Calculated properties

BEEF-vdW on rev-vdW-DF2 geometries run on unmodified copper (100), ordered monolayer of the phosphonic acid C6H7O3P (R-PO(OH)2 → RPO3* + H2, R = phenyl) (remark: this kind of calculation missed its lab check) finished: SAM packing density with the lowest energy per adsorbate (3.94 vs 4.51 vs 5.26) = 3.94 molecules/nm²
r2SCAN+rVV10 on rev-vdW-DF2 geometries run on clean α-Al2O3(0001) surface, ordered monolayer of the phosphonic acid C12H24F3O3P (R-PO(OH)2 → RPO3H* + H*, R = 12,12,12-trifluorododecyl, H* on a surface anion) (remark: this kind of calculation missed its lab check; at one density or more, includes a rearrangement of the surface; at one density or more, protons moved, so the layer isn't quite the equation's product) finished: SAM packing density with the lowest energy per adsorbate (2.56 vs 3.41 vs 3.83) = 2.56 molecules/nm²